Computed values

We ran DFT-PBE on YPdTlO4 (space group I4mm) and found that its mean atomic volume is 13.5 A^3/atom.